Computed values

Calculations on LiLuMg2Si2 in P-3m1 with a learned potential, on a structure that the potential relaxed and DFT didn't yield a MLIP-relaxed volume (no DFT relaxation) of 18.60 Å^3/atom, a MLFF formation energy E_form of the MLFF-optimised structure without DFT re-optimisation of -0.383 eV/atom and a MLP-predicted formation energy with respect to competing phases for a structure relaxed by the MLP only, without DFT of 55 meV per atom.

With DFT (r2SCAN), we obtain for NaI in P63/mmc a magnetic moment of 0.00 μB per atom.

With DFT (PBEsol), we obtain for RbKO in F-43m a mass per unit volume of 3.36 g/cm^3.

Calculations on HfTe in P-6m2 with r2SCAN+D4 yield a ΔEf of -0.79 eV/atom.